DFT results

- baddeleyite-type hafnia, +1% isotropic strain within the (010) plane: PET-OMat-S (machine-learned potential) energy relative to the unstrained cell 2.195 meV/atom, mean in-plane stress, positive in tension 3.034 GPa
- tetragonal Pt3Ti2Mg (space group P4/mmm, tetragonal): HSE lowest optical phonon at the zone centre (negative if imaginary) 63.85 cm⁻¹
- rhombohedral Lu4Ba3O9 (space group R3, rhombohedral), +1.5% axial strain in the [1-100] direction: r²SCAN mean transverse strain -0.404 %
- rhombohedral Lu6SeS12 (space group R-3, rhombohedral): HSE (remark: doubtful) density of states within about 0.4 eV of the Fermi level 0.056 states/eV per atom
- cubic AlNaGe (space group F-43m, cubic): GGA-PBEsol density 3.241 g/cm³, mean distance to the nearest neighbour 2.732 Å, lattice constant a 6.310 Å, mean distance from the Na site to its 4 nearest neighbours 2.732 Å
- Ru3Pt (space group Pm-3m): DFT-LDA density of states within about 0.4 eV of the Fermi level 0.991 states/eV per atom, energy of mixing from Pt and Ru in the Fm-3m structure -28.77 meV/atom
- tetragonal ZnBeS2 (space group P-4m2, tetragonal), at 1.5 GPa: GGA-PBEsol volume 16.3 Å³ per atom
- cubic ordered In0.25Al0.75As (space group P-43m, cubic), +0.8% axial strain in the [001] direction: r²SCAN density 4.252 g/cm³, mean distance to the nearest neighbour 2.489 Å, shortest distance from Al to its first shell of neighbours 2.471 Å, longest distance from Al to its first shell of neighbours 2.472 Å, mean transverse strain -0.261 %
- orthorhombic ordered Ta0.25Nb0.75Mo (space group Pmmm, orthorhombic): HSE density of states within about 0.2 eV of the Fermi level 0.535 states/eV per atom
- triclinic Ta2BiInO8 (space group P-1, triclinic), +1.6% isotropic strain within the (001) plane: HSE lattice constant a 5.447 Å, lattice constant b 7.725 Å, lattice constant c 7.560 Å, density 8.677 g/cm³, mean distance to the nearest neighbour 1.986 Å, shortest distance from Bi to its first shell of neighbours 2.216 Å
- cubic AlZnLiSc (space group F-43m, cubic): PBEsol+SOC energy of formation -0.31 eV per atom
- WPtAg (space group P4/nmm), -1.2% biaxial strain in the (001) plane: r²SCAN lowest optical phonon at the zone centre (negative if imaginary) 43.59 cm⁻¹